Computed values

HSE06 predicts that a platinum interstitial in ordered In₀.₇₅Al₀.₂₅As (P4̄3m) (an ordered alloy) (remark: a lower state may be missing; this method missed its lab check on levels) has a zero phonon line (electron capture at charge +1) of 0.73 eV, a relaxation energy (electron capture at charge +1) of 0.29 eV, a mean phonon energy (electron capture at charge +1) of 18 meV, a lower bound on the Huang Rhys factor (electron capture at charge +1) of 16.1, a classical barrier to nonradiative capture (electron capture at charge +1) of 0.17 eV and an emission peak if radiative (electron capture at charge +1) of 0.44 eV.